optB86b-vdW on r2SCAN geometries gives Ru impurity in HfC [Fm-3m, cubic] (chemical potentials bounded by the elemental phases or spontaneous vacancy formation, competing compounds not considered) (remark: the same calculation in r2SCAN missed its lab check; this route is in doubt) an equilibrium activation energy for diffusion by the Hf vacancy mechanism, relative to its most stable site (Hf-rich limit) of 11.57 eV and an equilibrium activation energy for diffusion by the Hf vacancy mechanism, relative to its most stable site (C-rich limit) of 10.15 eV.